Computed values

ScNiCu (space group Imma), (013) surface, no spin by r²SCAN => surface energy σ 1.8 J/m2
Ti2CO(100) surface (space group I41/amd) by r²SCAN => surface energy σ 1.5 J/m2
Fe3Ni2(105) surface (space group P4/mmm) by r²SCAN => surface energy σ 2.4 J/m2
TaVW(102) surface (space group I4mm) by r²SCAN => surface energy σ 3.0 J/m2
K2PdO2(001) surface (space group Immm) by r²SCAN => surface energy σ 0.5 J/m2
SmAuCd(0001) surface (space group P-62m) by r²SCAN => surface energy σ 1.1 J/m2
Zn8Ge4Si4P15N (space group P1), (012) surface by r²SCAN (remark: may be polar) => surface energy σ 1.1 J/m2
U3Fe4Ge4(011) surface (space group Immm) by r²SCAN => surface energy σ 1.3 J/m2
CsCu3O2 (space group P-3m1), (0001) surface by r2SCAN+rVV10 => surface energy σ 0.4 J/m2
Ti2CrRh (space group P4/mmm), (110) surface by r²SCAN => surface energy σ 2.2 J/m2
Mg2Co3Si (space group P63/mmc), (11-23) surface by r²SCAN => surface energy σ 1.9 J/m2
Zn2Sc2O5(01-18) surface (space group R3m) by r²SCAN => surface energy σ 1.1 J/m2
Y2Ni2Cu (space group Immm), (011) surface, no spin by r²SCAN => surface energy σ 1.3 J/m2
ZrCo4Al (space group F-43m), (211) surface by r²SCAN => surface energy σ 2.3 J/m2
PrPd2Si2(116) surface (space group I4/mmm) by r²SCAN => surface energy σ 1.4 J/m2
Rb6OBr4 (space group R-3c), (10-11) surface by r2SCAN+rVV10 => surface energy σ 0.3 J/m2
CaGd2BeO5 (space group Pna21), (100) surface by r²SCAN => surface energy σ 1.5 J/m2
Sc4HfN4(0001) surface (space group R-3m) by r²SCAN => surface energy σ 1.6 J/m2
LuYO3(0001) surface (space group P3m1) by r²SCAN => surface energy σ 1.0 J/m2
CsNbN2 (space group Fd-3m), (111) surface by r2SCAN+rVV10 => surface energy σ 1.3 J/m2
AgCuHgSnSe4(213) surface (space group I-4) by r²SCAN => surface energy σ 0.4 J/m2
Cu5Si2 (space group C2/m), (111) surface by r²SCAN => surface energy σ 1.1 J/m2
Y2Pt3In5 (space group Cmc21), (001) surface by r²SCAN => surface energy σ 1.1 J/m2
BaCa(O2)2 (space group P-1), (110) surface by r²SCAN => surface energy σ 0.4 J/m2